{"formula": "Hf2S3Se", "case": "sheet", "xc": "PBEsol", "ionization energy [eV]": 5.93}